## bimolecular oxidative-addition reaction between MoBr4(g) and CH3CH2I(g) producing Mo(C2H5)Br4I(g)
ωB97M-V//ωB97X-D3(BJ) results
remark: this method missed its lab check on transition metals' reaction enthalpies
reaction enthalpy at 298 K: 148.8 kJ/mol
Gibbs energy of reaction at 100 °C and 1 bar: 221.0 kJ/mol
Gibbs energy of reaction at 200 °C and 1 bar: 239.6 kJ/mol
Gibbs energy of reaction at 300 °C and 1 bar: 257.9 kJ/mol
Gibbs energy of reaction at 400 °C and 1 bar: 275.8 kJ/mol